First-principles data

r²SCAN+rVV10 predicts that Fm-3m TiC(100) on P63/mmc Lu(0001) has a work of separation of 3.16 J/m2, a shortest film–substrate distance of 2.35 angstrom and a Φ(TiC) − Φ(Lu) of 1.03 eV.